First-principles data

crystal; symmetry; theory; remark; Na2LaSbTe4–Na2LaSbS4 mixing energy (P2/m endmembers as reference) [meV per atom]
Na2LaSbTe3S; Pm; PBEsol; doubtful: the cell and its end members may not have kept one structure; -0.189
Na2LaSbTe2S2; P2/m, No. 10; r2SCAN+D3(BJ)-ATM; doubtful: the cell and its end members may not have kept one structure; 26.55